Simulation summary

scalar-relativistic CCSD(T) predicts that an isolated pair of neutral Cl and Se atoms (lowest electronic state found, head-on collision, by centre-of-mass energy) (remark: not checked against measurements) has a distance of closest approach (at 1 eV) of 1.689 Å, a distance of closest approach (at 3 eV) of 1.619 Å, a distance of closest approach (at 10 eV) of 1.470 Å, a distance of closest approach (at 30 eV) of 1.274 Å, a distance of closest approach (at 100 eV) of 1.011 Å and a distance of closest approach (at 300 eV) of 0.748 Å. optB88-vdW//rev-vdW-DF2 predicts that CO<sub>2</sub> adsorbate on TaSi<sub>2</sub>(10-12), Si-terminated (remark: the same calculation in rev-vdW-DF2 missed its lab check; the surface itself rearranges; some starts fell apart, so it may be short-lived) has an adsorption energy (negative if bound) of -0.71 eV and a formation energy (against H2O(g), CH4(g) and H2(g)) of 1.17 eV. binary-encounter-Bethe (BEB) theory on Hartree-Fock orbitals with an ωB97M-V threshold predicts that gaseous AuH (name: gold monohydride) (remark: not checked against measurements; Hartree-Fock's electronic state may differ from DFT's) has a total electron-impact ionization cross section at 10 eV of 0.00901 Å², a total electron-impact ionization cross section at 12 eV of 0.301 Å², a total electron-impact ionization cross section at 15 eV of 1.09 Å², a total electron-impact ionization cross section at 20 eV of 2.63 Å², a total electron-impact ionization cross section at 30 eV of 4.58 Å² and a total electron-impact ionization cross section at 50 eV of 6.05 Å². r2SCAN+rVV10 gives a free-standing (-111) film of 5 cation layers cut from monoclinic (P21/c) ZrO2 (with 4 H2O taken up on each face per 44 Å² cell) (remark: not checked against measurements) a mean cation Bader charge in cation layer 1 (counted from the surface, mean of both faces) of 2.68 e, a mean cation Bader charge in cation layer 2 (counted from the surface, mean of both faces) of 2.67 e and a mean cation Bader charge in cation layer 3 (counted from the surface, mean of both faces) of 2.68 e.